At the time-dependent LDA level, Nb5B6 [Cmmm] shows a main peak position of the TDDFT energy-loss function of 23.4 eV.